r2SCAN+rVV10 gives the band of the rock of CH3 bonded to N (mixed with the antisymmetric N-C stretch of CH3 bonded to N; the 3rd highest in wavenumber of 3 such; 6 modes per cell) at the reacting site after the step Ge-O-H* + Hf(NMe2)4 → Ge-O-Hf(NMe2)3* + HNMe2 (earlier: GeCl4 binds at O-H and loses Cl as HCl, then H2O replaces the grafted group's Cl with OH, releasing HCl (three times)) on α-cristobalite SiO$_2$(101) with a single-silanol density of 4.9 nm⁻² (cell covering 1.6 square nanometres) (remark: such values missed their lab check in r2SCAN+rVV10; the product may have lower forms) a harmonic band position averaged over modes with intensities as weights of 1079 cm⁻¹ and a ν̃_harm with H replaced by ²H of 830 cm⁻¹.